DFT results

compound  system  theory  remark  result
antiparallel bilayer of MgBr2 on GaSe midway between AbbA BaC and AbbA CbA stacking  stacking sequence read from the bottom up, capital letters denote anions, lattice-matched by strain  HSE06-D3(BJ) on r²SCAN+rVV10 geometries  not checked against measurements  electrostatic potential offset between vacuum plateaus (top minus bottom) 78.4 mV
bilayer of GaSe-type Ga2SSe (S-Ga-Ga-Se from the bottom) on GaSe midway between AbbA BaaB and AbbA CbbC stacking  stacking sequence read from the bottom up, capital letters denote anions, lattice-matched by strain  HSE06-D3(BJ) on r²SCAN+rVV10 geometries  not checked against measurements  electrostatic potential offset between vacuum plateaus (top minus bottom) 215.4 mV
parallel bilayer of GaSe-type AlSe on GaSe in AbbA BccB stacking  stacking sequence read from the bottom up, capital letters denote anions, lattice-matched by strain  HSE06-D3(BJ) on r²SCAN+rVV10 geometries  not checked against measurements  electrostatic potential offset between vacuum plateaus (top minus bottom) 17.2 mV
a bilayer of SnSSe (Se-Sn-S from the bottom) on SnSe2 in AbC BcA stacking  sites lettered from the bottom, anions in capitals, strained to a common lattice  HSE06-D3(BJ) on r²SCAN+rVV10 geometries  not checked against measurements  electrostatic potential offset between vacuum plateaus (top minus bottom) -316.8 mV
a bilayer of HfSSe (S-Hf-Se from the bottom) on HfS2 in AbC CbA stacking  sites lettered from the bottom, anions in capitals, strained to a common lattice  rev-vdW-DF2  not checked against measurements  electrostatic potential offset between vacuum plateaus (top minus bottom) -6.3 mV
antiparallel bilayer of H-WTe2 on SnS2 in AbC CbC stacking  stacking sequence read from the bottom up, capital letters denote anions, lattice-matched by strain  optB86b-vdW  not checked against measurements; rough, as the gap is nearly or fully closed  electrostatic potential offset between vacuum plateaus (top minus bottom) 382.6 mV
SeWS/SWSe bilayer of Janus WSSe in the AbA BcB configuration  under a normal load of 1 GPa, stacking sequence read from the bottom, uppercase = anion  rev-vdW-DF2  not checked against measurements  electrostatic potential offset between vacuum plateaus (top minus bottom) -89.8 mV; rigid-layer shear (C) mode frequency 19.3 cm^-1; rigid-layer LBM frequency 33.3 cm^-1; ΔE$_{VB}$ at K (two highest valence bands) 97 meV; average electrostatic potential at the top-layer atoms relative to the bottom-layer atoms -88.7 mV
bilayer van der Waals heterostructure of CdCl$_2$ on GaSe with parallel AbbA BcA stacking  stacking sequence read from the bottom up, capital letters denote anions, lattice-matched by strain  HSE06-D3(BJ) on r²SCAN+rVV10 geometries  not checked against measurements  electrostatic potential offset between vacuum plateaus (top minus bottom) 64.1 mV